Q: What does optB88-vdW//rev-vdW-DF2 give for the reaction 2 Ni(EtCp)2(g) + 1/2 Si2Cl6(g) + 7/2 H2(g) → Ni2Si(s) + 4 EtCpH(g) + 3 HCl(g) (EtCpH: 1-ethylcyclopentadiene) (remark: this method missed its lab check, putting depositions too far uphill)?
A: The electronic energy change of the reaction, ΔE is -0.91 eV, the ΔG at 200 °C with each gas at 1 bar is -1.63 eV, the ΔG at 300 °C with each gas at 1 bar is -1.83 eV and the ΔG at 400 °C with each gas at 1 bar is -2.02 eV.

Task: estimate the r2SCAN meta-GGA result for B substituting for Si at the coincidence interface of tetragonal MoSi2(110) with β-Si3N4(0001) (on the most strongly compressed Si site, 0.53 nm²/solute, 3:1 matched surface cells, rotated 29.9°, Si₃N₄ strained by 3.1%/2.8%) (remark: not checked against measurements; an idealized interface, with no sites tried inside the Si3N4; the solute relaxes over 1 Å off that site).
Answer: E_seg relative to a substitutional site in bulk MoSi₂ (negative if bound) -0.91 eV

Q: What does DD-PBE0 on r²SCAN+rVV10 cells give for amorphous Y2Si2O7 (remark: a learned potential made the glass)?
A: The theoretical tail-to-tail band gap is 7.46 eV.

Q: What does DFT (PBEsol) give for Mo cluster with 5 atoms on Ru(0001) (most favorable adsorption geometry found, cluster unreacted with the surface) (remark: the same calculation in r2SCAN+rVV10 missed its lab check)?
A: The energy released per atom when isolated adatoms aggregate into the cluster (positive if exothermic) is 0.14 eV, the detachment energy of one atom to an isolated adatom is 0.42 eV, the energy per atom relative to the bulk metal is 0.87 eV, the average binding energy per atom of the supported cluster, free-atom reference (positive = bound) is 6.25 eV and the dissociation energy into adsorbed 3-atom and 2-atom clusters is 0.71 eV.

Task: estimate the rev-vdW-DF2//r²SCAN+rVV10 result for the reaction N-H* + MoCl5 → N-MoCl4* + HCl at a full inhibitor layer of dichlorodimethylsilane (bound by SiMe2Cl2 + H* → SiC2H6Cl* + HCl; 2.6 per nm²) on a-Si₃N₄ with 4.3 NH₂/nm² and 4.3 NH/nm² (supercell area of 1.16 nm²) (remark: not checked against measurements; from a constrained structure, not a true saddle; its edge-sharing tetrahedra may be unusually reactive; its electronic state is in doubt; one patch of a glass that a learned potential made; the slab has a lower form).
Answer: activation energy Ea referenced to the adsorbed state 1.00 eV

Task: estimate the LC-ωPBE result for a Si•(Si₂Ge) dangling bond near the SiO₂/Si₀.₅Ge₀.₅(001) interface with the Si₀.₅Ge₀.₅ held to the Si in-plane lattice (0.8 Å into the Si0.5Ge0.5 from interface 2, total charge 0, reaction: Si• + H2 → Si-H + H) (remark: one path at one site in one model; the released atom ends up bonded, not free; the same calculation in HSE06 missed its lab check).
Answer: initial-state energy relative to the isolated neutral dangling bond and gas-phase H₂ 0.30 eV, transition-state energy relative to the isolated neutral dangling bond and gas-phase H₂ 1.43 eV and reaction energy at infinite separation of reactants and products 1.01 eV

Task: estimate the r²SCAN+rVV10 result for an SnS-type monolayer of SnSe (at +4% strain along the zigzag axis with the other axis held, uniform polarization reversal at fixed lattice, s is the path length over all atoms) (remark: not checked against measurements).
Answer: energy at reaction coordinate s = 0.11 Å with respect to the initial structure 9.8 meV per 4-atom cell, energy at reaction coordinate s = 0.24 Å with respect to the initial structure 31.4 meV per 4-atom cell, energy at reaction coordinate s = 0.34 Å with respect to the initial structure 42.9 meV per 4-atom cell, energy at reaction coordinate s = 0.47 Å with respect to the initial structure 45.4 meV per 4-atom cell and energy at reaction coordinate s = 0.56 Å with respect to the initial structure 44.3 meV per 4-atom cell

Task: estimate the r²SCAN+rVV10 on rescaled rev-vdW-DF2 geometries result for B in place of one Si atom in the top plane of the Ru/Si-terminated CsCl-type RuSi(110) surface (remark: the same calculation in rev-vdW-DF2 missed its lab check on pure metals).
Answer: substitution energy E_sub with BH₃ gas minus 3/2 H₂ as the B reservoir and solid Si as the Si reservoir 1.26 eV and segregation energy relative to the equivalent site 4.2 Å below the surface (negative if this site is favored) 0.52 eV

Q: What does DD-PBE0 + transition-state theory with r²SCAN prefactors give for interstitial molecular H₂ in amorphous In-Ga-Zn-O with In:Ga:Zn of 1:1:4 (averaged over void-adjacent sites) (remark: a learned potential made the glass; not checked against measurements)?
A: The common logarithm of the H₂ → M–H + hydroxyl hop rate per second over the lowest barrier, q = 0, 100 °C is 7.3, the common logarithm of the H₂ → M–H + hydroxyl hop rate per second over the lowest barrier, q = 0, 250 °C is 8.7 and the common logarithm of the H₂ → M–H + hydroxyl hop rate per second over the lowest barrier, q = 0, 400 °C is 9.4.

Q: What does ωB97M-V/SMD//B3LYP-D4 give for H₃PO₄ attack on a Si(NH₂)₃-N(CH₃)SiH₃ cluster representing SiCN with Si–N bond rupture in aqueous medium (extra explicit waters: 3, etchant: 1 M, mechanism: associative) (remark: this method missed its lab check)?
A: The ΔG of the reactant complex vs. separated reactants (25 °C) is -13.4 kJ/mol, the Gibbs energy of activation for TS1 measured from the separated reactants (Si-O formation and H transfer, 25 °C) is 8.4 kJ/mol, the ΔG for forming the first intermediate, an adduct, from the separate reactants at 25 °C is -66.7 kJ/mol, the TS2 free energy vs. free reactants (2 H transfers, 25 °C) is -16.4 kJ/mol, the G(INT2, adduct) − G(separated reactants) at 25 °C is -34.6 kJ/mol and the ΔG(TS3, 2 H transfers) vs. separated reactants at 25 °C is -24.4 kJ/mol.

Task: estimate the HSE06 hybrid DFT result for aluminum replacing titanium (Al_Ti) in rutile TiO₂ (charge +1, spin 1, about Cs symmetry, nucleus: O with 2 Ti at 1.90 to 2.01 Å and 1 Al at 1.91 Å, 2.68 Å from the atom with the most spin).
Answer: ¹⁷O Fermi contact term -6.27 MHz, anisotropic ¹⁷O hyperfine coupling constant b (A∥ = a + 2b) 2.13 MHz, N↑ − N↓ in the atom's Voronoi cell 0.045 electrons, s-projected spin magnetization within the atom's PAW sphere 0.002 electrons and spin-up minus spin-down p occupation in the atom's PAW sphere 0.040 electrons

Task: estimate the RPBE//r²SCAN+rVV10 result for the reaction Ru(C6H6)(chd) → C12H13Ru* + H* (by C-H scission; Ru(C6H6)(chd) = (benzene)(1,3-cyclohexadiene)ruthenium) on clean (111) surface of platinum (supercell area of 1.07 nm²) (remark: r2SCAN+rVV10 missed its lab check on barriers; its electronic state is in doubt; the saddle may be that of another motion).
Answer: ETS relative to the separated reactants 1.27 eV

Task: estimate the r²SCAN on r²SCAN+rVV10 geometries result for a C atom (in C2H6N; bonded to 3 H and N; one of 2 alike) of the adsorbed product of the step SiMe3(NMe2) → SiMe3* + NMe2* on bare, unpassivated (101̄0) AlN (coverage 1.08 × 10¹⁴ cm⁻²) (remark: the product may have lower forms).
Answer: Bader atomic charge q(C) in the electronic ground state 0.40 e, Q_Bader of C (final state, incl. core-hole charge) -0.76 e, core-hole-induced increase in the adsorbate's Bader electron count (overestimates CT) 0.14 and spread of initial-state C 1s binding-energy shifts over like sites (maximum minus minimum) 0.10 eV

Task: estimate the rev-vdW-DF2 result for an ordered monolayer of the carboxylic acid C7H6O2 (R-COOH → RCOO* + ½ H2, R = phenyl) on bare W(110) (remark: not checked against measurements; a small difference, which magnifies errors; at one density or more, a carboxylate has bent over, and binds through its carbon too).
Answer: ΔE_rxn per additional molecule for a coverage change from 3.54 to 4.04 nm⁻² (exothermic if negative) -1.9 eV

Q: What does DFT-LDA give for wurtzite Al0.75Sc0.25N with Ga on 8.33% of the cation sites ((0001) film at -1% biaxial strain, one quasi-random Al32Sc12Ga4N48 cell, single domain) (remark: not checked against measurements)?
A: The stiffness tensor element c11 is 334 GPa, the stiffness tensor element c12 is 162 GPa, the stiffness tensor element c13 is 137 GPa, the stiffness tensor element c33 is 267 GPa and the stiffness tensor element c44 is 93 GPa.

Q: What does r2SCAN meta-GGA give for the Si-O pair (Si on Al's site and interstitial O) in Al (Fm-3m) (108-site supercell, 4.41 Å apart, sharing 1 host neighbour, O beside 4 Al)?
A: The excess relaxation volume of the pair over the two separated defects combined is 0.2 Å^3, the greatest distance moved by a host atom is 0.16 Å, the partial charge on silicon from Bader analysis is -1.65 e, the closest Si-Al contact is 2.73 Å, the off-centre shift of silicon relative to its lattice site is 0.06 Å and the partial charge on oxygen from Bader analysis is -1.86 e.